DFT results

formula, symmetry, system, theory, E_form [eV]
Rb2PdHg2Cl8, "C2/m, No. 12", "neutral V_Hg defect, supercell size: 26 atoms, reference: pure elements", DFT (PBEsol), 1.31